La1 Mn2 O12 Sr3 W2 [P1] | r2SCAN+U | number of electrons in occupied 5d states per La atom: 1.1 | DOS-weighted average of E − E_VBM over occupied La 5d states: -4.81 eV | number of electrons in occupied 4f states per La atom: 0.2 | DOS-weighted average of E − E_VBM over occupied La 4f states: -3.75 eV | number of electrons in occupied 3d states per Mn atom: 5.2 | DOS-weighted average of E − E_VBM over occupied Mn 3d states: -3.18 eV
C₇H₅I₂O₂Re [C2/m] | r2SCAN+rVV10 | number of electrons in occupied 2p states per O atom: 4.4 | DOS-weighted average of E − E_VBM over occupied O 2p states: -6.46 eV | number of electrons in occupied 5p states per I atom: 5.2 | DOS-weighted average of E − E_VBM over occupied I 5p states: -1.52 eV
Al1 Bi1 K2 Te4 [I4̄2m] | r2SCAN+rVV10 | number of electrons in occupied 5s states per Te atom: 1.8 | DOS-weighted average of E − E_VBM over occupied Te 5s states: -10.68 eV | number of electrons in occupied 5p states per Te atom: 4.6 | DOS-weighted average of E − E_VBM over occupied Te 5p states: -2.15 eV
In2 Np1 O8 Sc1 [Cmmm] | r²SCAN | number of electrons in occupied 3d states per Sc atom: 1.1 | DOS-weighted average of E − E_VBM over occupied Sc 3d states: -2.48 eV | number of electrons in occupied 5s states per In atom: 0.5 | DOS-weighted average of E − E_VBM over occupied In 5s states: -4.83 eV | number of electrons in occupied 5p states per In atom: 0.7 | DOS-weighted average of E − E_VBM over occupied In 5p states: -3.22 eV
Ta4GeC2Sb [P-6m2] | r²SCAN | number of electrons in occupied 2p states per C atom: 3.3 | C 2p-band center vs. EF (occupied states): -5.23 eV | number of electrons in occupied 5s states per Sb atom: 1.5 | Sb 5s-band center vs. EF (occupied states): -10.66 eV | number of electrons in occupied 5p states per Sb atom: 3.5 | Sb 5p-band center vs. EF (occupied states): -4.39 eV
EuPd2Pt3 [P6/mmm] | r²SCAN | number of electrons in occupied 5d states per Eu atom: 1.6 | Eu 5d-band center vs. EF (occupied states): -3.16 eV | number of electrons in occupied 4f states per Eu atom: 6.8 | Eu 4f-band center vs. EF (occupied states): -0.31 eV | number of electrons in occupied 4d states per Pd atom: 9.2 | Pd 4d-band center vs. EF (occupied states): -2.83 eV
ScOF [P21/c] | r²SCAN | number of electrons in occupied 3d states per Sc atom: 1.1 | DOS-weighted average of E − E_VBM over occupied Sc 3d states: -2.54 eV | number of electrons in occupied 2p states per O atom: 4.9 | DOS-weighted average of E − E_VBM over occupied O 2p states: -1.51 eV | number of electrons in occupied 2p states per F atom: 5.6 | DOS-weighted average of E − E_VBM over occupied F 2p states: -4.09 eV
Br1 Cu1 Te1 [P2₁/c] | r2SCAN+rVV10 | number of electrons in occupied 4p states per Br atom: 5.5 | DOS-weighted average of E − E_VBM over occupied Br 4p states: -2.39 eV
La2 Rh5 Zn12 [R3̄m] | r²SCAN | number of electrons in occupied 3d states per Zn atom: 10 | Zn 3d-band center vs. EF (occupied states): -7.42 eV
Al1 Nb2 Ni2 [Cmmm] | r²SCAN | number of electrons in occupied 4d states per Nb atom: 4.4 | Nb 4d-band center vs. EF (occupied states): -2.40 eV | number of electrons in occupied 3d states per Ni atom: 8.8 | Ni 3d-band center vs. EF (occupied states): -2.22 eV | number of electrons in occupied 3p states per Al atom: 2.3 | Al 3p-band center vs. EF (occupied states): -3.22 eV
BaCuTe2Se4 [I-42m] | r2SCAN+rVV10 | number of electrons in occupied 5p states per Te atom: 3.8 | Te 5p-band center vs. EF (occupied states): -3.36 eV | number of electrons in occupied 4p states per Se atom: 4.7 | Se 4p-band center vs. EF (occupied states): -2.99 eV
Al6 Cu1 Ga1 La2 [P4mm] | r²SCAN | number of electrons in occupied 5d states per La atom: 2.3 | La 5d-band center vs. EF (occupied states): -2.48 eV | number of electrons in occupied 4f states per La atom: 0.2 | La 4f-band center vs. EF (occupied states): -1.68 eV | number of electrons in occupied 3d states per Cu atom: 9.7 | Cu 3d-band center vs. EF (occupied states): -3.78 eV
Cu1 O6 Pd3 [Cmmm] | r2SCAN+U | number of electrons in occupied 3d states per Cu atom: 9.2 | Cu 3d-band center vs. EF (occupied states): -4.32 eV | number of electrons in occupied 4d states per Pd atom: 8.1 | Pd 4d-band center vs. EF (occupied states): -4.04 eV | number of electrons in occupied 2p states per O atom: 4.9 | O 2p-band center vs. EF (occupied states): -4.49 eV
Ca1 Ni5 Si3 [Cmcm] | r²SCAN | number of electrons in occupied 3d states per Ni atom: 8.9 | Ni 3d-band center vs. EF (occupied states): -2.33 eV | number of electrons in occupied 3p states per Si atom: 3.2 | Si 3p-band center vs. EF (occupied states): -3.90 eV
ZnH4C4O4 [C2] | r²SCAN | number of electrons in occupied 3d states per Zn atom: 9.9 | DOS-weighted average of E − E_VBM over occupied Zn 3d states: -3.76 eV | number of electrons in occupied 1s states per H atom: 0.7 | DOS-weighted average of E − E_VBM over occupied H 1s states: -4.25 eV | number of electrons in occupied 2p states per C atom: 2.5 | DOS-weighted average of E − E_VBM over occupied C 2p states: -4.52 eV
Lu2 O6 Pu1 [Immm] | r2SCAN+U | number of electrons in occupied 5f states per Pu atom: 4.6 | DOS-weighted average of E − E_VBM over occupied Pu 5f states: -2.11 eV | number of electrons in occupied 2p states per O atom: 4.7 | DOS-weighted average of E − E_VBM over occupied O 2p states: -2.67 eV
K2Cd2Si2O7 [P-31m] | r²SCAN | number of electrons in occupied 3p states per K atom: 6.0 | DOS-weighted average of E − E_VBM over occupied K 3p states: -12.41 eV | number of electrons in occupied 4d states per Cd atom: 9.9 | DOS-weighted average of E − E_VBM over occupied Cd 4d states: -6.32 eV | number of electrons in occupied 3p states per Si atom: 0.9 | DOS-weighted average of E − E_VBM over occupied Si 3p states: -4.02 eV
Sb1 Te2 [P3̄m1] | r2SCAN+rVV10 | number of electrons in occupied 5s states per Sb atom: 1.8 | Sb 5s-band center vs. EF (occupied states): -9.15 eV | number of electrons in occupied 5p states per Sb atom: 2.8 | number of electrons in occupied 5s states per Te atom: 1.9 | Te 5s-band center vs. EF (occupied states): -10.87 eV | number of electrons in occupied 5p states per Te atom: 4.2
As1 Bi1 O5 Pb1 [C2/m] | r²SCAN | number of electrons in occupied 6s states per Pb atom: 1.9 | DOS-weighted average of E − E_VBM over occupied Pb 6s states: -5.02 eV | number of electrons in occupied 6p states per Pb atom: 0.9 | DOS-weighted average of E − E_VBM over occupied Pb 6p states: -3.02 eV | number of electrons in occupied 6s states per Bi atom: 1.7 | DOS-weighted average of E − E_VBM over occupied Bi 6s states: -8.30 eV
Ni10 P3 Zn1 [P3̄m1] | r²SCAN | number of electrons in occupied 3d states per Ni atom: 8.9 | Ni 3d-band center vs. EF (occupied states): -2.19 eV | number of electrons in occupied 3d states per Zn atom: 10 | Zn 3d-band center vs. EF (occupied states): -7.15 eV | number of electrons in occupied 3p states per P atom: 3.8 | P 3p-band center vs. EF (occupied states): -6.11 eV
Cu2 In1 La1 Si1 [P4/nmm] | r²SCAN | number of electrons in occupied 5s states per In atom: 1.1 | In 5s-band center vs. EF (occupied states): -5.68 eV | number of electrons in occupied 5p states per In atom: 2.4 | In 5p-band center vs. EF (occupied states): -2.85 eV | number of electrons in occupied 3p states per Si atom: 3.3 | Si 3p-band center vs. EF (occupied states): -2.79 eV
Cs1 K1 Mo3 O10 [P1̄] | r²SCAN | number of electrons in occupied 2p states per O atom: 4.7 | DOS-weighted average of E − E_VBM over occupied O 2p states: -1.90 eV
Ca5 Y1 Zn6 [Cmmm] | r²SCAN | number of electrons in occupied 4d states per Y atom: 2.9 | Y 4d-band center vs. EF (occupied states): -1.54 eV | number of electrons in occupied 3d states per Zn atom: 10 | Zn 3d-band center vs. EF (occupied states): -7.17 eV
I4 In1 Tl1 Zn1 [P2₁/m] | r2SCAN+rVV10 | number of electrons in occupied 6s states per Tl atom: 2.0 | DOS-weighted average of E − E_VBM over occupied Tl 6s states: -4.27 eV | number of electrons in occupied 6p states per Tl atom: 1.0 | number of electrons in occupied 3d states per Zn atom: 10 | DOS-weighted average of E − E_VBM over occupied Zn 3d states: -6.56 eV | number of electrons in occupied 5s states per In atom: 2.0